Computed values

Compound	Space group	Case	Functional	Remark	Result
the reaction Al(CH2CHCH2)Cl* → AlCl* + CH2CHCH2* on Al/Ir-terminated IrAl(110)	-	-	rev-vdW-DF2	this method puts whole depositions too far uphill	reaction energy relative to isolated adsorbed species, without coadsorbate interactions -0.46 eV
gas-phase reaction ZnMe(NHEt) → ZnMe(NH2) + C2H4	-	-	transition-state theory on r²SCAN-D4//PBE0-D3(BJ)	not checked against measurements	common logarithm of the unimolecular rate coefficient in the high-pressure limit (s⁻¹), 200 °C -14.6; common logarithm of the unimolecular rate coefficient in the high-pressure limit (s⁻¹), 300 °C -9.7; common logarithm of the unimolecular rate coefficient in the high-pressure limit (s⁻¹), 400 °C -6.2
NiSi2	Fm-3m	free-standing 4.97 nm thick (111) film, 48 atomic layers, both faces Si-terminated and cut 0.78 Å above the next Ni layer, 300 K, current along [10-1], by projection on atomic spheres	r2SCAN	-	fraction of the ballistic conductance carried by layer 37 from the top (Si) 1.2 %; fraction of the ballistic conductance carried by layer 38 from the top (Ni) 4.1 %; fraction of the ballistic conductance carried by layer 39 from the top (Si) 1.2 %; fraction of the ballistic conductance carried by layer 40 from the top (Si) 1.2 %; fraction of the ballistic conductance carried by layer 41 from the top (Ni) 4.3 %; fraction of the ballistic conductance carried by layer 42 from the top (Si) 1.1 %
Si(100)-(2×1), with one H on each dimer atom	-	etch step (*Si)2(*SiH)SiF + H2O(g) → (*Si)(*SiH)SiF(OH) + *SiH (H2O breaking the Si-Si back bond), 1.18 nm² cell	RPBE//r²SCAN+rVV10	r2SCAN+rVV10 missed its lab check on barriers	activation energy from the adsorbed state 1.49 eV; energy of the transition state relative to the isolated reactants 1.54 eV; activation barrier in the reverse direction 1.41 eV; overall activation energy, taken as the largest climb from any state to a later one 1.54 eV
Al(CH3)Cl* → Al(CH3)* + Cl* on the Al-terminated Al3Ta(110) surface	-	-	rev-vdW-DF2	-	Al-Cl bond length in the transition state (breaking bond) 3.23 Å; transition-state imaginary-mode wavenumber with immobile slab atoms, sign dropped 43 1/cm; total net Bader charge of the adsorbed species in the TS geometry -0.57 e; ZPE correction to Ea,fwd -0.01 eV
zinc-blende GeSi	-	Ga(Ge), ordered approximant, net defect charge -1 e, 1×10²⁶ defects/m³, e-ph scattering omitted	HSE06 (partly with r²SCAN force constants) + T-matrix and Boltzmann transport	the same calculation in r2SCAN missed its lab check on dopants that give free carriers; the real, disordered material conducts heat much less well	LTC at 300 K with the defect modelled solely by its mass difference ΔM 132 W/(m K); lattice thermal conductivity κL at 300 K including only the force-constant perturbation of the defect 115 W/(m K)
threefold-coordinated Si atom (O_3≡Si•) near the interface of SiO2 on Si(001) (model 2)	-	2.6 Å into the amorphous SiO2 from interface 1, total charge 0, reaction: Si-H → bare Si + H on a nearby anion	HISS	one path at one site in one model; the same calculation in HSE06 missed its lab check	forward activation energy 3.93 eV
amorphous Si3N4 with surface densities of 4.3 NH2 and 4.3 NH per nm²	-	reaction [C2H3O2]* + HfCpCl3 → Cl* + [C2H3O2]Hf(C5H5)Cl2 (HfCpCl3 = trichloro(cyclopentadienyl)hafnium) at a full inhibitor layer of acetic acid (bound by AcOH + NH2* → C2H3O2* + NH3; 4.3 per nm²), less one molecule per cell,, in-plane cell area 1.16 nm², pressure of the gas 10 Pa	transition-state theory on rev-vdW-DF2//r²SCAN+rVV10	not checked against measurements; its edge-sharing tetrahedra may be unusually reactive; one patch of a glass that a learned potential made; the slab has a lower form; with estimated vibrations	decadic logarithm of the rate coefficient in s⁻¹ for reaction out of the adsorbed state at 250 °C -5.7
O-deficient site (V_O) with added F close to the a-Al2O3/a-In3GaZn2O8 interface	-	d_int = 0.4 Å (in a-Al2O3, from interface #1)	HISS	one site in one model; not checked against measurements	binding energy of F relative to a free F atom (positive if bound), charge state +1 before and after binding 7.57 eV
clean α-Al2O3(0001) surface	-	F atom (in F4W; bonded to W, and to Al of the surface) of reacted WF6 (split into F4W (on Al and O) and 2 × F (on Al)), θ = 0.73 nm⁻²	HSE06 ΔSCF on r²SCAN+rVV10 geometries	its lab check passed, but had no case like this; other products may be lower	EB(F 1s) (adsorbate-free surface E_vac = 0, calibrated to one experimental line) 691.36 eV
non-crystalline HfO2 with 6.7 surface OH groups per square nanometer	-	reaction O-H* + HfI4 → O-HfI3* + HI at a full inhibitor layer of (dimethylamino)trimethylsilane (bound by SiMe3(NMe2) + H* → SiC3H9* + C2H7N; 2.5 per nm²), in-plane cell area 1.19 nm², pressure of the gas 10 Pa	transition-state theory on ωB97M-V//r²SCAN+rVV10	not checked against measurements; one patch of a glass that a learned potential made; with estimated vibrations	decadic logarithm of the rate coefficient in s⁻¹ for reaction out of the adsorbed state at 250 °C -1.0
2H-MoTe2	P63/mmc	Nb on Mo's site, with the pure elements as reservoirs	r²SCAN+rVV10 with HSE06 band edges	not checked against measurements	defect formation energy at mid-gap -0.86 eV; energetically most favorable charge state, Fermi level halfway between VBM and CBM -1 e